Computed values

r²SCAN+rVV10 predicts that HNMe2 adsorbed on hydroxylated monoclinic HfO2(001), with 7.6 bridging OH per nm² (intact molecule, surface coverage 0.95 nm^-2) has an E_def(surface) of 0.37 eV, a distortion energy of the adsorbate, E_dist,ads of 0.04 eV, an interaction energy of the deformed adsorbate and surface of -1.61 eV and an E_ads,nl (nonlocal dispersion part of the adsorption energy) of -0.36 eV.

HSE06 ΔSCF on r²SCAN+rVV10 geometries gives an O atom (in a molecule with no bond to the surface; bonded to C; accepting 2 H bonds from O) of intact adsorbed butanal on low-cristobalite SiO₂ (101) facet terminated by single silanols at 4.9/nm² (0.61 nm⁻² coverage) (remark: not checked against measurements; at best metastable, as a reacted form is lower) a core-level O 1s binding-energy shift (relative to O bonded to C in gaseous butanal) of 0.53 eV.

RPBE//rev-vdW-DF2 predicts that Ru(CH₂CHCHCH₂)(CO)₂(ads) on Ru(0001) (remark: the same calculation in rev-vdW-DF2 missed its lab check) has a formation energy referenced to solid Ru and gas-phase CH₄, H₂O and H₂ of 7.74 eV.

RPBE//rev-vdW-DF2 gives CH2NH adsorbed on Rh(111) (remark: the same calculation in rev-vdW-DF2 missed its lab check on binding energies) a G_ads (harmonic), 10 Pa, 200 °C of 0.53 eV, a G_ads (harmonic), 10 Pa, 300 °C of 0.80 eV and a G_ads (harmonic), 10 Pa, 400 °C of 1.07 eV.

HSE06 on r²SCAN geometries gives a Ga atom (neighbours O at 1.81, 1.83, 1.86 and 1.91 Å; nearest metal Ga at 3.02 Å; 2.25 Å from the defect) at an O vacancy (charge +1; the missing O was bonded to 3 Ga; nearest metals Ga at 1.9 Å, Ga at 2.3 Å, Ga at 2.5 Å, Ga at 2.7 Å and Ga at 2.9 Å) in non-crystalline Ga₂O₃ (remark: not checked against measurements; a learned potential made the glass; the structure isn't a minimum in HSE06; this method's Ga and In couplings were 30 to 70% too small in two measured radicals; the isotropic part lacks core polarization; this form is never the stable one in HSE06) a Ga-69 isotropic HFCC of 39.7 MHz, a ⁶⁹Ga principal HFCC (smallest in magnitude) of 37.1 MHz, an intermediate-magnitude principal component of the gallium-69 hyperfine interaction of 37.3 MHz and a principal ⁶⁹Ga HFCC (largest in magnitude) of 44.8 MHz.

r²SCAN predicts that Cl_Ti at the (011) twin boundary in C54 TiSi₂ (1.13 nm² of boundary area per solute atom, cell axes in order of increasing length a, b, c) (remark: not checked against measurements; the solute relaxes over 1 Å off that site) has a lowest segregation energy, referenced to a substitutional site in bulk TiSi₂ (negative values favour segregation) of -1.19 eV.

a mean-field microkinetic model on r²SCAN+rVV10//rev-vdW-DF2 (worse than guessing on published processes) gives thermal ALD of Mo on Mo(110) using MoO₂(acac)2 followed by H₂O₂ (doses: 10 Pa for 2 s then 100 Pa for 10 s, with 5 s purges, acac: acetylacetonate) (remark: this model missed its lab check; the model has no sink for the precursor's carbon, so any that stays limits growth; saturation is unsure, as dense layers rebuild the surface; no growth of Mo, with solid C favoured; that may be false, as this functional puts deposition too far uphill) a net growth per cycle (GPC) of Mo at 100 °C of 0.00 atoms/nm².

rev-vdW-DF2 gives CH₃N(CH₃)CH₂CHNCH₃/NiSi(111) with mixed Ni/Si termination (remark: this method missed its lab check on binding energies) a G_ads (harmonic), 10 Pa, 200 °C of -1.15 eV, a G_ads (harmonic), 10 Pa, 300 °C of -0.82 eV and a G_ads (harmonic), 10 Pa, 400 °C of -0.50 eV.

r²SCAN gives an O atom (bonded to 2 In and 1 Ga; 3.34 Å from the defect) at interstitial H (charge -1; as a hydroxyl; nearest metals Zn at 2.3 Å, In at 2.6 Å, Zn at 2.9 Å, In at 2.9 Å and Ga at 2.9 Å) in underdense amorphous InGaZnO₄ of density 5.53 g/cm³ (remark: not checked against measurements; a learned potential made the glass; metals trap two of the electrons, and in HSE06 such forms are almost never as stable as charge +1; without the cell's charged background, about 0.2 eV higher per unit of positive charge; with the core hole its sign may differ) an O 1s binding energy shift without final-state effects, relative to the O average in the defect-free film of -0.01 eV and an O 1s BE shift (initial state only, same atom, defective minus pristine) of -0.10 eV.

HSE06-D3(BJ)//r²SCAN+rVV10 predicts that the reaction O-H* + AlMe2(OiPr) → O-AlMe2* + iPrOH (first ligand exchange) on hydroxylated α-Al2O3(0001), with 15.3 bridging OH per nm² (1.37 nm² cell) has a computed E_gap (thin slab, incl. surface states, before reaction) of 5.65 eV, a vacuum-aligned highest occupied eigenvalue of the initial slab of -6.32 eV, a slab LUMO energy relative to vacuum before the reaction step of -0.67 eV, a computed gap between the highest occupied and lowest unoccupied levels of the thin slab at the transition state (surface states included) of 5.54 eV, a computed E_gap (thin slab, incl. surface states, after reaction, any gas product removed) of 5.67 eV and a vacuum-aligned highest occupied eigenvalue of the slab in the final state without any gas-phase product of -6.65 eV.

ωB97X-D3(BJ) predicts that gaseous MoMeF4⁺ (singlet, cation of: tetrafluoro(methyl)molybdenum) (remark: a ground state's spin is unsure) has an energy of zero-point vibrations of 1.271 eV.

B2GP-PLYP-D3(BJ)//ωB97X-D3(BJ) gives the gas-phase dissociative electron attachment e⁻ + Ir(acac)(C4H6) → Ir(acac)⁻ + 1,3-C4H6 (acac: acetylacetonato, ligand: butadiene) (remark: not checked against measurements; a ground state's spin is unsure) a 0 K thermochemical threshold energy of 3.78 eV.

B2GP-PLYP-D3(BJ)//ωB97X-D3(BJ) predicts that the removal of one fluorine atom from an isolated IrF₂ molecule to leave IrF (remark: not checked against measurements) has a BDE(0 K) of 4.82 eV.

ωB97X-D3(BJ) gives gaseous CF3CHO⁻ (doublet, anion of: trifluoroacetaldehyde) a least positive Hirshfeld partial charge among the fluorine atoms of -0.17 e, a highest Hirshfeld charge on any F atom of -0.14 e, a Hirshfeld partial atomic charge on the carbon without a bonded hydrogen neighbour of 0.12 e, a Hirshfeld group charge of CH of -0.21 e, a Hirshfeld partial charge on oxygen of -0.45 e and a lowest Hirshfeld spin population among the fluorine atoms of 0.02.

binary-encounter-Bethe (BEB) theory on Hartree-Fock orbitals with an ωB97M-V threshold gives gaseous SiCl4(NHMe2) (name: tetrachloro(dimethylamine)silicon) (remark: not checked against measurements) a total electron impact ionisation cross-section at 12 eV of 0.481 Å², a total electron impact ionisation cross-section at 15 eV of 2.55 Å², a total electron impact ionisation cross-section at 20 eV of 7.65 Å², a total electron impact ionisation cross-section at 30 eV of 15.1 Å², a total electron impact ionisation cross-section at 50 eV of 21.3 Å² and a total electron impact ionisation cross-section at 70 eV of 22.5 Å².

rev-vdW-DF2//r²SCAN+rVV10 gives the reaction Zr* + 4 F* + 4 SiCl4(g) → Zr vacancy + ZrCl4(g) + 4 SiFCl3(g) at a top Zr atom (originally bonded to 6 F) on amorphous ZrF4 (1.39 nm² cell) (remark: r2SCAN+rVV10 missed its lab check on which materials etch; one site of one small amorphous model) an overall reaction energy per atom removed of 1.36 eV.

r²SCAN on r²SCAN+rVV10 geometries gives a C atom (bonded to H, 2 C and Ru; C-C 1.41 to 1.42 Å, C-Ru 2.24 Å; one of 6 alike) of gaseous (benzene)(1,3-cyclohexadiene)ruthenium (Ru(C6H6)(chd)) (single molecule in vacuum) a ground-state Bader charge of C of -0.17 e, a q_Bader(C) with the core hole (hole charge included) of -1.25 e and a CLS_max − CLS_min for C 1s over like atoms (initial state) of 0.17 eV.

optB88-vdW//rev-vdW-DF2 predicts that the dissociation of adsorbed Al(C₂H₅)₂ into adsorbed Al(C₂H₅) and C₂H₅ on the Al-terminated RuAl(100) surface (remark: this method puts whole depositions too far uphill) has a ΔrE for separately adsorbed species of 0.23 eV.

harmonic transition-state theory on optB88-vdW//rev-vdW-DF2 predicts that Mo(NH₃)Br₂* dissociation to MoBr₂* + NH₃* on β-Mo₂N(001) (Mo/N termination) (remark: the same calculation in rev-vdW-DF2 missed its lab check on barriers) has a log10 of the forward rate constant in s⁻¹ at 200 °C of 3.8, a log10 of the forward rate constant in s⁻¹ at 300 °C of 5.5 and a log10 of the forward rate constant in s⁻¹ at 400 °C of 6.7.

ωB97M-V//ωB97X-D3(BJ) predicts that gaseous Ir(C5Me5)(CO)2 (name: dicarbonyl(pentamethylcyclopentadienyl)iridium) (remark: the ion is at best metastable) has a C 2p character of the added electron's orbital in the geometry-optimised anion of 44 %, an Ir 5d character of the added electron's orbital in the geometry-optimised anion of 23 %, an O 2p character of the added electron's orbital in the geometry-optimised anion of 12 %, a C 2s character of the added electron's orbital in the geometry-optimised anion of 10 %, a portion of the geometry-optimised anion's extra-electron orbital falling outside the shells occupied in the free atoms of 8 % and a root-mean-square (RMS) radius of the orbital occupied by the extra electron in the geometry-optimized anion of 2.3 Å.

rev-vdW-DF2 gives an Ir monomer on bare MgO(100) (remark: the same calculation in r2SCAN+rVV10 missed its lab check on barriers; assumes that the spin changes freely along the path) a minimum activation energy for surface diffusion by hopping of 0.810 eV.

r²SCAN+rVV10 gives the reaction [C2H3O2]* + Ru(tmm)(CO)3 → [C2H3O2]Ru(tmm)(CO)2* + CO (Ru(tmm)(CO)3 = tricarbonyl(trimethylenemethane)ruthenium) at a full inhibitor layer of acetic acid (bound by AcOH + OH* → C2H3O2* + H2O; 5.6 per nm²) on Cu₂O(100) with bridging OH at an areal density of 5.6/nm², standing in for copper's native oxide (1.43 nm² supercell) (remark: not checked against measurements; the separated products may be too high) an energy of the separated products relative to the separated reactants of 1.11 eV.

r²SCAN+rVV10//rev-vdW-DF2 gives fluorine transfer from adsorbed hfac to the Cu(111) surface to form CF₂C(O)CHC(CF₃)O* + F* (hfac: hexafluoroacetylacetonate) (remark: the same calculation in rev-vdW-DF2 missed its lab check) an ETS − EIS, with the adsorbed reactant as initial state of 0.85 eV.

LDA + Landauer transport predicts that Co segregated to the Σ11 (113)[11̄0] symmetric tilt GB in face-centred cubic Ir (substitutional at Ir site, 8.16 solute atoms/nm²) (remark: the same calculation in r2SCAN missed its lab check on pure metals' clean boundaries; what a magnetic solute adds depends strongly on the functional; may not be converged) has a RA_doped − RA_clean of 0.109 fΩ m², a resistance-area product of 0.385 fΩ m², a mean reflection coefficient for electrons of 44.2 % and an area-normalized Landauer conductance of 1.147 ×10¹⁵ S/m².